According to r2SCAN+SOC, the (0001) face of TaZn3 (P63/mmc, hexagonal) (20.0 Å thin film) has a work function of 4.32 eV.

According to r2SCAN+rVV10, a gallium dopant on a magnesium site (Ga_{Mg}) (site 1 of 2) in Mg2SiO4 (P-3m1, trigonal) (1 in every 12 substituted) has a net spin magnetisation per cell of 1 μB and a maximum atom-resolved spin moment of 0.395 μB.

At the r2SCAN+rVV10 level, a neutral platinum antisite on the aluminum site (Pt_{Al}) (8-fold site) in RuPtNi2Al2 (P4mm, tetragonal) (24-atom supercell, referenced to the pure elements) shows an E_form of 0.96 eV.

According to HSE06 hybrid DFT, an antimony dopant on a platinum site (Sb_{Pt}) (site 2 of 3) in PtS (P42/m, tetragonal) (1 in every 16 substituted) has a calculated maximum gap around the Fermi energy of 0.552 eV and a calculated electronic gap between occupied and empty levels of 0.000 eV. Measurements on PtS (tetragonal, B17, P42/mmc) find a band gap of 0.64 eV (polycrystal, thermal gap, p-type).

According to HSE06 hybrid DFT, a bromine dopant on an oxygen site (Br_{O}) in corundum-type Ga2O3 (1 in every 24 substituted) (remark: doubtful: it includes the strain energy of another functional's geometry) has a substitution energy of 7.68 eV.

At the r2SCAN meta-GGA level, ZrTaW2C4 (P21/m, monoclinic) shows a lattice constant a of 6.290 Å, a length of lattice vector b of 3.136 Å, a unit cell dimension c of 9.521 Å, a mass density of 12.77 g/cm^3, a mean nearest-neighbour distance of 2.181 Å and an angle between the a and c axes of the conventional cell of 107.6 °.

At the MACE-MPA-0 (machine-learned potential) level, a neutral calcium antisite on the iodine site (Ca_{I}) (site 1 of 2) in Ca2HgI4 (R-3m, rhombohedral) (28-atom supercell, referenced to the pure elements) (remark: doubtful: it includes the strain energy of another functional's geometry) shows an E_form of 3.43 eV.

According to v2-sregTM, a ruthenium dopant on an aluminum site (Ru_{Al}) in FeAl (Pm-3m, cubic) (1 in every 16 substituted) has a density of states within about 0.4 eV of the Fermi energy of 1.036 states/eV per atom, a spin polarization ratio near the Fermi energy of -56.49 % and a maximum atom-resolved spin moment of 1.000 μB.